First-principles data

Within PBEsol, monoclinic ordered Sn0.5Ge0.5Se0.25Te0.75 [Cm] is found to have a mean atomic volume of 27.5 Å^3/atom.